DFT results

| Formula | Theory | Calculated E<sub>g</sub> [eV] |
|---|---|---|
| L11 CuPt | rSCAN | 0.00 |